According to PBEsol, a neutral vacant rubidium site (Va_Rb) in F6OsRb2 (P-3m1) (27-atom simulation cell) (remark: doubtful: the cell's symmetry or starting geometry may have kept it from a lower structure) has a maximum atom-resolved spin moment of 1.289 μB. At the PBEsol level, a tungsten-for-tantalum substitution (W_Ta) in GaO4Ta (I41md) (1 in every 8 substituted) (remark: doubtful: the result may have an error that comes from the set-up or the analysis) shows a maximum atom-resolved spin moment of 0.424 μB. At the MS0 level, the (110) H6K2Mn surface (Fm-3m) (thickness t = 5.7 Å) shows a maximum atom-resolved spin moment of 3.005 μB. According to LDA+U, Rb2CuF5 (P4/mmm) has a maximum atom-resolved spin moment of 1.024 μB. At the r²SCAN+rVV10 level, a rhenium-for-copper substitution (Re_Cu) in triclinic CuO4W (1 in every 4 substituted) (remark: not the ground state; doubtful: differences from other cells or methods may come from unequal k-meshes, smearings or other settings) shows a maximum atom-resolved spin moment of 1.596 μB. According to BEEF-vdW, O7Ti2V2 (C2/m) has a maximum atom-resolved spin moment of 1.816 μB. At the r²SCAN+rVV10 level, the (110) surface of LiNbFeSn (F-43m) (4.3 Å film) shows a maximum atom-resolved spin moment of 2.847 μB. According to PBEsol, CaV2O5 (Pmmn) (remark: not the ground state) has a maximum atom-resolved spin moment of 0.740 μB.